First-principles data

With optB88-vdW//r2SCAN+rVV10, we obtain for the reaction O-H* + Hf(NEtMe)4 → O-Hf(NEtMe)3* + HNEtMe (Hf(NEtMe)4 = tetrakis(ethylmethylamido)hafnium) at a full inhibitor layer of (dimethylamino)trimethylsilane (bound by SiMe3(NMe2) + H* → SiC3H9* + C2H7N; 2.5 per nm²) on non-crystalline HfO2 with 6.7 surface OH groups per square nanometer (surface cell area 1.19 nm²) (remark: not checked against measurements; a surface atom is drawn up, over an unknown barrier; from a constrained structure, not a true saddle; one patch of a glass that a learned potential made; the top may be a constrained point on the way into the layer) a transition-state energy (relative to the separated reactants) of 0.24 eV, an activation barrier (from the adsorbed state) of 1.54 eV and a shift of the transition-state energy by the inhibitor (inhibited less uninhibited surface, each at its best site) of 2.41 eV.
Calculations on the TiN(111)/Rh(111) contact (N-terminated rock-salt TiN, fcc Rh) (lower crystal first, 7:9 ratio of surface cells, max. strain 0.9%, 19° between close-packed directions of adjacent crystals) with DFT-r2SCAN (remark: an idealized interface) yield an interlayer spacing (between the lower TiN and the upper Rh) of 1.89 Å, a shortest N-Rh distance (between the lower TiN and the upper Rh) of 1.98 Å and a shortest Ti-Rh distance (between the lower TiN and the upper Rh) of 2.93 Å.
Calculations on the gas-phase dissociation Rh(OMe)3 → Rh(OMe)2 + OCH3 with r2SCAN-D4//ωB97X-D3(BJ) (remark: not checked against measurements) yield a bond dissociation energy at 0 K of 2.37 eV.
Calculations on Nb5Si3 (I4/mcm) (r2SCAN structure) with PBEsol + Boltzmann transport with a constant mean free path (remark: the same calculation in r2SCAN missed its lab check) yield an ordinary weak-field Hall coefficient at 295 K (negative if electron-like) (field along a) of -4.37 ×10⁻¹⁰ m³/C, an ordinary weak-field Hall coefficient at 295 K (negative if electron-like) (field along c) of -5.21 ×10⁻¹⁰ m³/C and an ordinary weak-field Hall coefficient at 295 K (negative if electron-like) (averaged over directions) of -4.65 ×10⁻¹⁰ m³/C.